- LiFeF4 (Cmmm, #65): r2SCAN+U calculated Eg^dir 3.48 eV
- Ba2SbBr (R-3m, #166): HSE06 calculated Eg^dir 1.57 eV, calculated E_gap with SO coupling 1.28 eV
- magnesium indium selenide (MgIn2Se4) (R-3m, #166): HSE06 calculated Eg^dir 1.27 eV
- Li4MgTe3 (P-43m, #215): HSE06 calculated Eg^dir 0.98 eV
- Li5BiS4 (R-3m): HSE06 calculated Eg^dir 2.11 eV
- Pt3TeBr4Cl2 (Pm): HSE06 calculated Eg^dir 2.06 eV
- SnSi3S8 (P-4): HSE06 calculated Eg^dir 3.63 eV
- RbBeP (Cmce, #64): HSE06 calculated Eg^dir 1.79 eV
- barium antimonate (BaSb2O6) (P-31m, #162): HSE06 calculated Eg^dir 4.90 eV
- CsMg(N3)3 (R-3, #148): r²SCAN calculated Eg^dir 4.55 eV
- HgInAlTe4 (I-4, #82): HSE06 calculated Eg^dir 1.76 eV, density 5.90 g/cm^3, E_hull (compound itself excluded from the hull) -2 meV/atom
- K2Li2TiS4 (I-42m, #121): HSE06 calculated Eg^dir 3.97 eV
- ThSnOS2 (Cmcm, #63): r2SCAN+rVV10 calculated Eg^dir 0.83 eV
- wurtzite copper hydride: r²SCAN calculated Eg^dir 1.69 eV
- LiAgI2 (I4_1/amd, #141): HSE06 calculated Eg^dir 3.67 eV
- BiCuO2 (P21/m): HSE06 calculated Eg^dir 2.17 eV